First-principles data

Formula	Method	Remark	Static relative permittivity εr
amorphous Si92La8 oxynitride with 65% N	r²SCAN	a learned potential made the glass	8.85
amorphous Si21.5B8.7Mg3.3Al2.9O63.6	r²SCAN	a learned potential made the glass	4.45
amorphous GeSbTeSe (atomic ratio Ge:Sb:Te:Se = 16:19:22:43)	r²SCAN	a learned potential made the glass	17.6
amorphous Ta21.4Si6Ti2.4O70.2	r²SCAN	a learned potential made the glass	14.4
amorphous La51Al33Hf16 oxynitride with 47% N	r²SCAN	a learned potential made the glass	22.3
amorphous Si44Ti30Nb26 oxide	r²SCAN	a learned potential made the glass	11.0
amorphous Si29.9Ba2Ge2O66	r²SCAN	a learned potential made the glass	4.67
amorphous Al22.2Zr8.8B7.3O61.8	r²SCAN	a learned potential made the glass	11.8
amorphous Si18.5P7.9B6.6O66.9	r²SCAN	a learned potential made the glass	4.28
amorphous Al23.2Si9.5B5.3O61.9	r²SCAN	a learned potential made the glass	6.73
amorphous Ti20.3Ba19.5O60.2	r²SCAN	a learned potential made the glass	16.4
amorphous Ta75Hf25 oxide	r²SCAN	a learned potential made the glass	18.1
amorphous Ta60Sr40 oxide	r²SCAN	a learned potential made the glass	15.0
amorphous Si8.6Ta8.6Zr7.7Ti7O68.1	r²SCAN	a learned potential made the glass	13.8
amorphous Ti30.8Al3O66.2	r²SCAN	a learned potential made the glass	31.9
amorphous Si57Al37B6 oxide	r²SCAN	a learned potential made the glass	4.83
amorphous Al–Zr–La–O–N (18.8 at.% Al, 12.1 at.% Zr, 8.2 at.% La, 52.9 at.% O and 7.9 at.% N)	r²SCAN	a learned potential made the glass	19.0
amorphous Ge45Si15Se40	r²SCAN	a learned potential made the glass	16.8
amorphous Ta20.7Hf5.6Sr3.4Sc1.6O68.7	r²SCAN	a learned potential made the glass	16.6
amorphous Hf84Zr11Al5 oxide	r²SCAN	a learned potential made the glass	20.7
amorphous GeAsS (atomic ratio Ge:As:S = 35:26:39)	r²SCAN	a learned potential made the glass	14.7
amorphous Zr13.6Ta10.7Hf7.3O68.5	r²SCAN	a learned potential made the glass	20.0
amorphous B22.7Al8.1Si7.7O61.5	r²SCAN	a learned potential made the glass	4.00
amorphous Ge37As22S25Te16	r²SCAN	a learned potential made the glass	18.2